Calculated properties

## a-GeS2, one H2O molecule, energetically preferred site in one glass model, centered 2.37 Å from the nearest atom of the unperturbed network, closest approach O–Ge at 2.00 Å
r2SCAN+rVV10 results
remark: not checked against measurements; a learned potential made the glass; bonds of the glass change
insertion energy (from the gas phase, negative when bound): -0.63 eV
zero-point vibrational energy (ZPVE) correction to the solution energy: 0.09 eV

## titanium aluminum nitride (TiAlN2) [I41/amd, No. 141], Pd substituting for Ti (PdTi), alloy with an ordered atomic arrangement
PBEsol on r2SCAN geometries results
remark: not checked against measurements
heat of solution of palladium (references: bulk Pd and bulk Ti): 6.13 eV

## MoC (molybdenum monocarbide) [P-6m2, No. 187], Ga at an interstitial site (Ga_{i})
RPBE on r2SCAN geometries results
remark: not checked against measurements
heat of solution of Ga from bulk gallium: 7.15 eV

## TaSi2 (tantalum disilicide) [P6222, No. 180], Nb substituting for Ta (NbTa)
optB86b-vdW on r2SCAN geometries results
remark: not checked against measurements
heat of solution of niobium (references: bulk Nb and bulk Ta): -0.25 eV

## NbSi2 [P6222], interstitial Fe
PBEsol on r2SCAN geometries results
remark: not checked against measurements
heat of solution of Fe from bulk iron: 1.38 eV

## amorphous SiO2 of ordinary density, built by bond switching, one Xe atom, at one cell's lowest site, centred 3.22 Å from the nearest atom of the undisturbed glass, closest contact Xe to O 3.30 Å
PBE0-D3(BJ) on r2SCAN+rVV10 geometries results
remark: not checked against measurements; the glass is a bond-switching model
insertion energy (from the gas phase, negative when bound): -0.26 eV

## IrO2 (iridium(IV) oxide) [P42/mnm, No. 136], vanadium at an interstitial site
RPBE on r2SCAN geometries results
remark: not checked against measurements
heat of solution of V from bulk vanadium: -0.03 eV

## RhAl (rhodium aluminide) [Pm-3m, No. 221], Ti substituting for Rh (TiRh), chemical potentials bounded by the elemental phases or spontaneous vacancy formation, competing compounds not considered
DFT-r2SCAN results
remark: not checked against measurements
solution energy of Ti under Rh-rich conditions, relative to bulk Ti: 2.12 eV
solution energy of Ti under Al-rich conditions, relative to bulk Ti: 0.34 eV

## WC (tungsten monocarbide) [P-6m2, No. 187], P at an interstitial site (P_{i}), lowest-energy site, P referenced to PH3 with H2 as by-product
PBEsol on rescaled r2SCAN geometries results
remark: not checked against measurements; the small cell strains the interstitial, raising its energy
solution energy E_sol excluding zero-point energy: 5.80 eV
energy of solution corrected for zero-point vibrations using r2SCAN frequencies: 5.65 eV

## borosilicate glass with an atomic ratio B:Si = 4:15 (modeled as Si30B8O72), one H2O molecule, energetically preferred site in one glass model, centered 2.54 Å from the nearest atom of the unperturbed network, closest approach H–O at 2.02 Å
r2SCAN+rVV10 results
remark: not checked against measurements; the glass is a bond-switching model
insertion energy (from the gas phase, negative when bound): -0.62 eV
zero-point vibrational energy (ZPVE) correction to the solution energy: 0.09 eV

## V2N (divanadium nitride) [P-31m, No. 162], Pd substituting for N (Pd_{N}), most stable of the symmetry-inequivalent sites, chemical-potential limits from the pure elements or the onset of spontaneous vacancies, other compounds neglected
RPBE on r2SCAN geometries results
remark: not checked against measurements
solution energy of Pd under V-rich conditions, relative to bulk Pd: 3.62 eV
solution energy of Pd under N-rich conditions, relative to bulk Pd: 6.16 eV

## Hf [P63/mmc], Re on Hf's site
RPBE on r2SCAN geometries results
remark: not checked against measurements
heat of solution of Re from bulk rhenium: 0.85 eV